First-principles data

| Compound | Space group | System | lab value | Theory | Remark | Result |
|---|---|---|---|---|---|---|
| TiZr3SSe7 | P3m1 | - | - | PBE+D3(BJ) | - | lattice constant a 3.665 Å; lattice constant c 23.76 Å |
| monoclinic Ga2O3(1 0 0) slab | - | film thickness 17.9 Å | bulk Ga2O3 (β, C2/m): optical gap 4.7 eV (single crystal, (100) face, UV transmission) | RPBE | - | theoretical band gap 2.24 eV |
| Sc3InGa2N6 | C2 | - | - | GGA-PBE | - | density 5.806 g/cm³; mean distance to the nearest neighbour 2.179 Å; lattice constant a 5.539 Å; lattice constant b 9.426 Å; lattice constant c 5.538 Å; β of the conventional cell 110.6 ° |
| InGa2B2P5(1 0 0) slab | I-4m2 | film thickness 5.4 Å | - | GGA-PBEsol | - | surface energy 0.94 J/m2 |
| MgGeN2(11-20) slab | R-3m | film thickness 4.4 Å | - | GGA-PBE | doubtful: it includes the strain energy of another functional's geometry | surface energy 2.15 J/m2 |
| BeCdZnSe3(11-20) slab | P3m1 | film thickness 5.9 Å | - | PET-OMAD-S+D3(BJ) (machine-learned potential) | - | surface energy 0.60 J/m2 |
| Ni2TlS2(1 0 1) slab | I4/mmm | film thickness 10.7 Å | - | r²SCAN | - | mean distance to the nearest neighbour 2.341 Å; distance between the film's outermost nuclei 9.931 Å; shortest distance between two atoms 2.095 Å |
| GeSSe | P3m1 | - | - | PBE+D3(BJ) | - | lattice constant a 3.512 Å; lattice constant c 5.837 Å |
| α-Bi2SeO5 | Aem2 | neutral V_{O} defect (site 1 of 6), 32-atom supercell, referenced to the pure elements | - | SevenNet-l3i5+D3(BJ) (machine-learned potential) | - | formation energy 2.35 eV |
| CaMg2 | - | (10-10) film, about 11 Å thick, with Y for the outermost Ca | - | GGA-PBE | doubtful | density of states within about 0.2 eV of the Fermi level 0.902 states/eV per atom |
| Pb2TeS | P4/mmm | - | - | r²SCAN | - | volume 30.9 Å³/atom |
| Fe3Ge(0001) slab | P63/mmc | film thickness 4.0 Å | - | SevenNet-l3i5 (machine-learned potential) | - | surface energy 1.18 J/m2 |